Simulation summary

Within DFT-r2SCAN, La2Ni4As3P (space group P-4m2) is found to have a resistivity times mean free path along worst axis of 39.5 ×10⁻¹⁶ Ω m².
Within DFT-r2SCAN, FePd4Pt3 (space group Pmmn) is found to have a resistivity times mean free path along worst axis of 14.6 ×10⁻¹⁶ Ω m² and a spin polarisation of current of 43 %.